compound; case; method; remark; result
*SiCl2I → *SiCl2 + *I on the Si/Ti-terminated Ti5Si3(0001) facet; -; r2SCAN+rVV10//rev-vdW-DF2; "the same calculation in rev-vdW-DF2 missed its lab check; run without spin, with rev-vdW-DF2's change with spin added; the program warned about an electronic state"; Ea from the adsorbed reactant 0.74 eV
*CH3CHCCHCCHCH → *CH3CCCHCCHCH + *H on the Co/Si-terminated CoSi2(110) facet; -; RPBE//rev-vdW-DF2; -; Ea from the adsorbed reactant 1.36 eV
elementary step cyclo[CH2CH2CH2CH2CH]* → cyclo[CH2CH2CH2CHCH]* + H* on C54-type TiSi2(131) with mixed Si/Ti termination (lattice setting a < b < c); -; rev-vdW-DF2; this method missed its lab check; Ea from the adsorbed reactant 0.69 eV
the reaction RhCl(CO)2* → RhCl(CO)* + CO* on Rh(211) precovered with 7.5 O per nm²; 1.07 nm² cell; rev-vdW-DF2; "this method missed its lab check on clean surfaces' barriers; the layer rearranges into a higher form than its reference, and a lower one may exist; the barrier may be too high, as the path starts above the reactants' lowest state"; Ea from the adsorbed reactant 0.51 eV
the reaction AlF2I* → AlF2* + I* on Al-terminated D023-ZrAl3(110); -; rev-vdW-DF2; this method missed its lab check; "Ea from the adsorbed reactant 0.08 eV; transition-state level on the energy profile, with the gas-phase reactant as zero -2.35 eV"
reaction Al(N(CH3)2)I2* → Al(N(CH3)2)I* + I* on Al/Cu-terminated θ-CuAl2(101); -; rev-vdW-DF2; this method missed its lab check; "Ea from the adsorbed reactant 0.13 eV; transition-state level on the energy profile, with the gas-phase reactant as zero -2.17 eV"
*AlH(CH3)2 → *AlH(CH3) + *CH3 on IrAl(110) (Al/Ir-terminated, Ir precoverage 15.6 nm⁻²); 1.02 nm² of surface per periodic cell; optB88-vdW//rev-vdW-DF2; "the same calculation in rev-vdW-DF2 missed its lab check on clean surfaces' barriers; a bond is so stretched that an adsorbate may be little more than its pieces; a pose with a barely broken bond is lower; an adsorbed state may be short-lived; it may split as it lands; further bonds break past the saddle"; Ea from the adsorbed reactant 0.45 eV
the reaction Al(C2H5)3Cl* → Al(C2H5)2Cl* + C2H5* on Al-terminated NiAl(100); -; RPBE//rev-vdW-DF2; -; Ea from the adsorbed reactant 0.25 eV
MoOF4* → MoOF3* + F* on Mo(110) precovered with 7.1 CH3/nm²; 1.12 nm² of surface per periodic cell; optB88-vdW//rev-vdW-DF2; "the same calculation in rev-vdW-DF2 missed its lab check on clean surfaces' barriers; the layer rearranges into a higher form than its reference, and a lower one may exist; the barrier may be too high, as the path starts above the reactants' lowest state"; Ea from the adsorbed reactant 0.39 eV
the reaction Ru(Me-amd)2(CO)2* → Ru(Me-amd)2(CO)* + CO* on Ru(0001) precovered with 1.3 Me-amd per nm²; 1.59 nm² cell, Me-amd: N,N'-dimethylacetamidinate; RPBE//rev-vdW-DF2; the search may have missed a lower arrangement of the layer; "Ea from the adsorbed reactant 0.22 eV; transition-state level on the energy profile, with the gas-phase reactant as zero 0.17 eV"
reaction CoCp(CO)2* → Co(CO)2* + (Cp)* on Co/Si-terminated CoSi(100) precovered with 6.4 Cl per nm²; 1.56 nm² of surface per periodic cell; RPBE//rev-vdW-DF2; "the surface itself rearranges; the layer rearranges into a higher form than its reference, and a lower one may exist; DFT didn't follow the whole path; the reactant is unbound in this method, so this means little"; Ea from the adsorbed reactant 1.72 eV
O2* dissociation to 2 O* on Cp/Ir(111) at 1.9 Cp/nm²; 1.61 nm² of surface per periodic cell; r2SCAN+rVV10//rev-vdW-DF2; "the same calculation in rev-vdW-DF2 missed its lab check on clean surfaces' barriers; an adsorbed state may be short-lived; the layer has a lower arrangement that the search missed"; Ea from the adsorbed reactant 0.15 eV